Simulation summary

Q: What does ωB97M-V//ωB97X-D3(BJ) give for the gas-phase ligand exchange WH2Cp2 + SiH2Cl2 → WHCp2Cl + SiH3Cl (remark: not checked against measurements)?
A: The enthalpy of reaction at 298 K is 28.5 kJ/mol, the molar Gibbs energy change on reaction at 100 °C and a pressure of 1 bar is 29.6 kJ/mol, the molar Gibbs energy change on reaction at 200 °C and a pressure of 1 bar is 30.1 kJ/mol, the molar Gibbs energy change on reaction at 300 °C and a pressure of 1 bar is 30.5 kJ/mol and the molar Gibbs energy change on reaction at 400 °C and a pressure of 1 bar is 31.1 kJ/mol.